DFT results

Formula, Case, Functional, Remark, "Common logarithm of the reaction probability per surface collision from the gas phase at 300 °C, layer blocking not included"
the reaction Ru(dmbd)(CO)3* → Ru(CO)3* + dmbd* on Ru(0001) precovered with 7.5 O per nm², "1.59 nm² cell, dmbd: 2,3-dimethylbutadiene", harmonic transition-state theory on optB88-vdW//rev-vdW-DF2, "the same calculation in rev-vdW-DF2 missed its lab check on clean surfaces' barriers; a lower path may have been missed; only an estimate, as no saddle converged; may be too fast, as any rise to the separated fragments isn't counted", 0.0
H abstraction from N2H4* to give NH2NH* and H* on Mo(110) bearing 1.1 PhEt per nm², "1.75 nm² cell, PhEt: ethylbenzene", harmonic transition-state theory on rev-vdW-DF2, this method missed its lab check on clean surfaces' barriers; any barrier to entering the layer is left out, 0.0